Computed values

NbO(AsO₄) (Pnma)
functional: r²SCAN shifted to the HSE06 gap
RI at 589 nm (along a): 1.91
b-axis refractive index at 589 nm: 2.01
index of refraction along c at a wavelength of 589 nm: 1.94